{"compound": "rhombohedral Zn7S5SeTe", "space_group": "R3m", "system": "neutral Zn vacancy defect (VZn) (site 6 of 7), 42 atoms per supercell", "method": "PBEsol", "remark": "doubtful", "cell spin magnetic moment [μ_B]": 0.275, "largest single-site spin moment (m_max) [μ_B]": 0.045}
{"compound": "cubic GaCoRuGe(1 1 0)", "space_group": "F-43m", "system": "d_slab = 6.2 Å", "method": "AM05", "remark": "doubtful: it includes the strain energy of another functional's geometry", "E_surf [J/m2]": 1.53}
{"compound": "MgAg2SiS4", "space_group": "I-42m", "system": "Ga substituting for Si, 1 in 4", "method": "rSCAN", "remark": "doubtful: it includes the strain energy of another functional's geometry", "substitution energy E_sub [eV]": 0.77}
{"compound": "monoclinic AuNaS2O8", "space_group": "P21/c", "system": "neutral O vacancy defect (VO) (site 1 of 4), 48-site supercell, all Δμ = 0 relative to the elemental phases", "method": "PBEsol", "formation enthalpy [eV]": 2.34}
{"compound": "Cu3Au-type Ni3Mn", "method": "optPBE-vdW", "largest single-site spin moment (m_max) [μ_B]": 3.219, "experiment": "ordered moment = 3.2 μB (for Mn, ordered alloy)"}
{"compound": "stannite-type ZnCu2SiTe4", "system": "Se-for-Si substitution (SeSi), site fraction 1/4", "method": "WC", "calculated E_LUMO − E_HOMO [eV]": 0.048}
{"compound": "trigonal Cd2NaKSb2", "space_group": "P-3m1", "system": "Cs-for-K substitution (CsK), site fraction 1/4", "method": "optB88-vdW", "calculated E_LUMO − E_HOMO [eV]": 0.000}
{"compound": "tetragonal RuOsTi2Hf4", "space_group": "P4/mmm", "method": "WC", "density of states within about 0.4 eV of the Fermi energy [states/eV per atom]": 1.151}